Compound & Space group & System & Theory & Remark & Result \\
\hline
CrO$_6$WY & #33 & (100)-oriented surface, top layer half a plane of O, then half a plane of O, WO, Cr, O, Y, 2 O, 2 O, Y, O, Cr, WO, 2 O, 2 O and WO & r²SCAN+U & - & occupied surface-state energy relative to the VBM 0.23 eV; unoccupied surface-state depth (E$_c$ − E$_{ss}$) 0.12 eV; direction-averaged surface stress (tensile positive) 0.8 N/m \\
Rb3NaTiO4 & P21/c & (100) surface, ending in Rb over O & r2SCAN & - & outward relaxation of surface Rb atoms relative to the slab center -0.02 Å \\
Ru$_2$Sn$_2$Zn$_3$ & #62 & (101)-oriented surface, top layer Zn, then Ru & r2SCAN & - & E$_{vac}$ − E$_F$ 4.19 eV \\
AlN & - & B$_{Al}$–Mg$_{Al}$ center & HSE06 & - & spin magnetic moment in the +1 charge state 2 μ_B; spin magnetic moment in the 0 charge state 1 μ_B; spin magnetic moment in the -1 charge state 0 μ_B \\
Cu$_2$HfS$_5$Sr$_2$ & #12 & (31-1)-oriented surface, top layer Cu, then SrS, from the bulk band edges & r2SCAN & - & E$_{vac}$ − E$_{CBM}$ 3.51 eV \\
AlCuPdSr & #160 & (10-11)-oriented surface, top layer Al, then Pd & r2SCAN & - & E$_{vac}$ − E$_F$ 4.13 eV \\
MnP2S6 & R3 & - & r²SCAN+rVV10 & - & single-layer total magnetization 3 μB per formula unit; geometric thickness of one layer (without vdW radii) 3.13 Å; strain ε of the layer when freed from the bulk 0.2 %; center-to-center distance between adjacent layers in the bulk 6.36 Å; closest interlayer contact distance 3.72 Å \\
HfO$_4$Si & #141 & La$_{Hf}$–Si$_{Hf}$ center & HSE06 & the host may rearrange around La_Hf–Si_Hf(+1) & (+2/+1) defect level above the top of the valence band 0.13 eV; (+2/+1) defect level below the bottom of the conduction band 7.11 eV; (+1/0) defect level above the top of the valence band 0.76 eV; (+1/0) defect level below the bottom of the conduction band 6.48 eV \\